{"compound": "orthorhombic ordered In0.5Al0.5N", "space_group": "Pna21, No. 33", "method": "r2SCAN", "density [g/cm³]": 5.54, "energy above competing phases [meV/atom]": 13, "cohesive energy [eV/atom]": 4.74}
{"compound": "GaCrCo2 Heusler alloy", "method": "PBE", "density [g/cm³]": 8.49, "energy above competing phases [meV/atom]": 27, "cohesive energy [eV/atom]": 4.30, "states at Fermi level [per eV per atom]": 0.89}
{"compound": "orthorhombic Al2Pt3Y2", "space_group": "Pbam, No. 55", "method": "r2SCAN", "density [g/cm³]": 10.39, "energy above competing phases [meV/atom]": 65, "cohesive energy [eV/atom]": 5.84, "states at Fermi level [per eV per atom]": 0.66}
{"compound": "rhombohedral Os2SrO6", "space_group": "R32, No. 155", "method": "r2SCAN", "density [g/cm³]": 8.25, "cohesive energy [eV/atom]": 5.50}
{"compound": "MAX-phase GaV2C", "method": "r2SCAN", "density [g/cm³]": 6.48, "energy above competing phases [meV/atom]": -59, "cohesive energy [eV/atom]": 5.54, "states at Fermi level [per eV per atom]": 0.58, "expt.": "density 6.39 g/cm³ (theoretical density from lattice parameters)"}
{"compound": "Li3CoF6", "space_group": "C2/m", "method": "r²SCAN+U", "density [g/cm³]": 3.09, "energy above competing phases [meV/atom]": 11}
{"compound": "CoCu2", "space_group": "P-3m1", "method": "r2SCAN", "density [g/cm³]": 9.19, "energy above competing phases [meV/atom]": 48, "cohesive energy [eV/atom]": 4.12, "states at Fermi level [per eV per atom]": 0.41}
{"compound": "hexagonal Ru3NdSi2", "space_group": "P6/mmm, No. 191", "method": "r2SCAN", "density [g/cm³]": 8.51, "energy above competing phases [meV/atom]": 114, "states at Fermi level [per eV per atom]": 0.69}
{"compound": "monoclinic Al2O3", "space_group": "C2/m, No. 12", "method": "r²SCAN+U", "density [g/cm³]": 3.71, "expt.": "density 3.56 g/cm³ (θ, monoclinic)"}
{"compound": "orthorhombic InYBa2Se5", "space_group": "Cmc21, No. 36", "method": "r²SCAN+rVV10", "density [g/cm³]": 5.42, "energy above competing phases [meV/atom]": -9, "cohesive energy [eV/atom]": 4.71}
{"compound": "cubic LuLiCs2F6", "space_group": "Fm-3m, No. 225", "method": "r2SCAN", "density [g/cm³]": 5.54, "energy above competing phases [meV/atom]": 26, "cohesive energy [eV/atom]": 4.80}
{"compound": "cubic Al4NiZnO8", "space_group": "F-43m, No. 216", "method": "r²SCAN+U", "density [g/cm³]": 4.52, "energy above competing phases [meV/atom]": 31}